At the r2SCAN meta-GGA level, polar orthorhombic (Pca21) Hf0.5Zr0.5O2 with Al on 6.25% of the cation sites and H on 3.12% of the anion sites (stress-free, one quasi-random Hf15Zr15Al2O62H2 cell, uniform polarization reversal with the polar and spacer layers swapping roles) (remark: not checked against measurements) shows an energy of the reversed state relative to the start, with the dopants left in place of 32.7 meV per formula unit and a spontaneous polarization (half the charge switched along c) of 43.0 μC/cm².
At the r2SCAN meta-GGA level, wurtzite Al0.67Sc0.33N with 4.17% Mg and 4.17% Hf on the cation sublattice (zero stress, single Al28Sc16Hf2Mg2N48 SQS, homogeneous polarization switching via the nonpolar h-BN-like phase) (remark: not checked against measurements) shows an energy of the reversed state relative to the start, with the dopants left in place of 7.0 meV per formula unit and a spontaneous polarization (half the charge switched along c) of 105.3 μC/cm².
According to DFT-LDA, Zn-doped polar orthorhombic ZrO2 (Pca2₁) with Zn on 3.12% of cation sites and charge-compensating vacancies on 1.56% of O sites ((001) film, +2% biaxial strain, Zr31ZnO63 SQS cell, homogeneous polarization switching via the tetragonal phase) (remark: not checked against measurements; the tetragonal structure is no minimum here, so the path may pass by others) has an energy of the reversed state relative to the start, with the dopants left in place of 6.6 meV per formula unit and a spontaneous polarization (half the charge switched along c) of 45.7 μC/cm².
According to r2SCAN meta-GGA, polar orthorhombic HfO2 (space group 29) with a cation-site Ce fraction of 6.25% ((001) film, +3% biaxial strain, Hf30Ce2O64 SQS cell, homogeneous polarization switching via the tetragonal phase) (remark: not checked against measurements; the tetragonal structure is no minimum here, so the path may pass by others) has an energy of the reversed state relative to the start, with the dopants left in place of 3.5 meV per formula unit and a spontaneous polarization (half the charge switched along c) of 34.9 μC/cm².